Computed values

Compound, Symmetry, System, expt., Method, Remark, Result
Ca₂CuO₂Cl₂ (calcium copper oxychloride), I4/mmm, -, -, AM05, doubtful: it includes the strain energy of another functional's geometry, formation energy per atom -2.09 eV atom⁻¹
CoAg, -, "thin (11-20)-oriented layer, thickness ≈ 8 Å, Cu substituted for the outermost Ag", -, DFT-PBEsol, -, mean density of states in a window of roughly ±0.2 eV centred on EF 1.014 states/eV per atom; spin polarization P close to the Fermi level -67.19 %; max. atomic spin moment ms 1.778 μB
InAlS₃, Cm, -, -, HSE06@PBE, -, calculated electronic band gap 1.93 eV
CoNiSi₄, Pmmn, "neutral point defect Co_Ni, vs. pure elements, 24 atoms/cell", -, MACE-MPA-0 (machine-learned potential), -, ΔEf -0.39 eV
Ga3AsSb2, Cmc21, "Si substituting for Ga (site 2 of 3), 4.17% Si", -, DFT-PBE, -, calculated ε(lowest unoccupied) − ε(highest occupied) 0.000 eV
Sc2Au2SnGe, P-4m2, -, -, DFT-PBEsol, doubtful: the gap is so narrow that the bands may be inverted, hole effective mass (harmonic mean over directions) 0.289 m_0
WZ indium(III) phosphide, -, "(10-10) facet, 14.2 Å thick film", InP (F-43m): electron affinity = 4.37 eV (approximate value), HSE06@PBE, -, conduction band minimum below the vacuum level 3.76 eV
Co3NiCu, Imm2, "(010) surface, 3.5 Å film", -, EAM (force field), -, surface energy 1.97 J/m^2
TaNbN, P4/nmm, "(100) facet, 7.9 Å thick film", -, PET-OMat-S (machine-learned potential), -, surface energy 2.09 J/m^2
Li₃AsO₄ (trilithium arsenate), Pmn2₁, "point defect N_O (site 3 of 3), 1/16 substitution", -, DFT-PBEsol, -, cell spin magnetic moment 1 μB; max. atomic spin moment ms 0.537 μB
Al₂PAs, R3m, "(11-20) facet, 7.9 Å thick film", -, DFT (LDA), -, ionisation energy 5.57 eV
Sn₃GeS₄Se₄, -, free-standing 2D crystal, -, PET-MAD-S 1.6 (machine-learned potential), doubtful: the cell and its end members may not have kept one structure, E_mix (reference: SnSSe and GeSSe sheets of the same type) 18.14 meV/atom